First-principles data

Calculations on I replacing S (IS) in cubic Rb2S (12.5% I doping) with DFT (LDA) (remark: doubtful) yield a net spin moment of the cell of 0.006 μB and a largest spin moment on one atom of 0.000 μB.
Calculations on Ta replacing Mo (TaMo) (site 1 of 3) in WMo3SSe7 (P3m1) (substitution level 1/9) with rev-vdW-DF2 (remark: doubtful) yield a net spin moment of the cell of 0.171 μB and a largest spin moment on one atom of 0.044 μB.
Calculations on a (11-20) slab of WC-type TaC (9.1 Å thin film) with DFT (PBE) yield a density of states within about 0.2 eV of the Fermi level of 0.540 states/eV per atom.
With PBE+D3(BJ), we obtain for Pt4SSe4Te3 (P3m1) a lattice constant a of 3.860 Å and a lattice constant c of 19.42 Å.
Calculations on a (11-20) slab of Ga4C3 (R-3m) (6.7 Å thin film) with DFT (PBE) yield an electron affinity of 3.24 eV.
Calculations on a (110) slab of LiAlH4 (P-43m) (5.7 Å thin film) with DFT (PBEsol) yield a distance between the film's outermost nuclei of 5.881 Å and a shortest distance between two atoms of 1.588 Å.
Calculations on Pb2TeS (R-3m) with HSEsol yield a calculated band gap of 0.79 eV.
With hybrid DFT (HSE06), we obtain for a (100) slab of MgZnF4 (P-42_1m) (9.5 Å thin film) an electron affinity of 3.78 eV.